Computed values

Calculations on MnS [I-4m2] (-2.25% biaxial strain in the (001) plane) with GGA-PBEsol yield a net magnetic moment of 0.00 μB/atom.

Calculations on tetragonal Co2MnNi2Pt3 [#99] with WC yield a net magnetic moment of 0.84 μB/atom.